Calculated properties

At the r2SCAN+rVV10 level, CsLuP2S6 (P-1) shows an electron effective mass at 17° from c* of 0.36 m_e, a m$_{n}$* at 8° to the bc-plane normal of 3.7 m_e and an electron effective mass m$_{e}$* (16° off the b-axis) of 4.7 m_e.

At the r2SCAN meta-GGA level, the Pd-Pt-In compound Pd$_{15}$PtIn$_{4}$ (P4/mmm) shows a Fermi-level DOS including spin-orbit effects of 0.89 per eV per atom.